Simulation summary

| crystal | symmetry | case | theory | remark | result | experiment |
|---|---|---|---|---|---|---|
| Zn4La4Si3Ge | Imm2, no. 44 | - | DFT (LDA) | doubtful: it includes the strain energy of another functional's geometry | energy relative to the composition-weighted average of LaZnSi and LaZnGe in their P63/mmc forms -0.167 meV per atom | - |
| Ti4GeN2 | Cmcm, no. 63 | - | DFT (LDA) | - | density of states N(E) averaged over approximately E_F ± 0.4 eV 0.502 states/eV per atom | - |
| GeSi5 | P2, no. 3 | neutral germanium vacancy (V(Ge)), supercell size: 48 atoms | DFT-PBEsol | - | calculated HOMO-LUMO gap 0.000 eV | - |
| GaPd14Cr | P4/mmm, no. 123 | neutral palladium vacancy (V(Pd)) (site 2 of 5), supercell size: 32 atoms | DFT-PBEsol | - | density of states N(E) averaged over approximately E_F ± 0.4 eV 1.271 states/eV per atom; spin polarisation near the Fermi level 16.49 %; maximum site-projected spin moment 2.865 Bohr magnetons | - |
| Sn3AlZn4Ba2 | P-4m2, no. 115 | neutral tin vacancy (V(Sn)) (4-fold site), supercell size: 30 atoms | r2SCAN+SOC | - | density of states N(E) averaged over approximately E_F ± 0.4 eV 0.313 states/eV per atom | - |
| Cu3SeSCl2 | C2 | - | DFT-r2SCAN | - | volume 21 Å³/atom | - |
| w-BN | P63mc | - | DFT-HSE06 | - | calculated maximum gap around the Fermi energy 6.529 eV; calculated HOMO-LUMO gap 6.529 eV | BN (phase not stated): band gap 5.9 eV (298 K) |
| BaZn2InSn | P4/nmm | (100) surface, 9.3 Å film | DFT-PBEsol | - | surface energy per unit area 0.8 J/m² | - |